{"formula": "C12H30N8O6Pt", "sg": "#2", "xc": "r²SCAN+rVV10", "mean Bader basin volume (Pt) [Å³]": 22.4, "mean Bader basin volume (C) [Å³]": 8.5, "mean Bader basin volume (O) [Å³]": 17.5, "mean Bader basin volume (N) [Å³]": 12.5, "mean Bader basin volume (H) [Å³]": 4.3}
{"formula": "Fe2RhPt5", "sg": "Pbam", "xc": "r²SCAN", "sizes of spin moments (with spin-orbit coupling, Fe) [μB]": 3.54, "sizes of spin moments (with spin-orbit coupling, Rh) [μB]": 0.85, "sizes of spin moments (with spin-orbit coupling, Pt) [μB]": 0.41, "net spin moment (with spin-orbit coupling) [μB per formula unit]": 9.67}
{"formula": "Y3PdGe3", "sg": "#12", "xc": "r²SCAN", "nearest neighbours (Pd–Ge) [Å]": 2.52, "nearest neighbours (Ge–Ge) [Å]": 2.57, "nearest neighbours (Y–Ge) [Å]": 2.94}
{"formula": "alpha-Fe6Ga5", "xc": "r²SCAN", "calculated band gap [eV]": 0.00}
{"formula": "LiCuTe", "sg": "#129", "xc": "r²SCAN", "volume [Å³/atom]": 19.1}
{"formula": "FeSi2O6", "sg": "C2/c", "xc": "r²SCAN+U+rVV10", "bulk modulus [GPa]": 49}
{"formula": "SrCaBiI", "sg": "#166", "xc": "r²SCAN+rVV10", "electron mass (in the ab plane) [m_e]": 0.99, "electron mass (along c) [m_e]": 1.2}
{"formula": "RuPd2Pt8", "sg": "#12", "xc": "r²SCAN", "mean Bader basin volume (Ru) [Å³]": 12.9, "mean Bader basin volume (Pd) [Å³]": 13.9, "mean Bader basin volume (Pt) [Å³]": 15.7}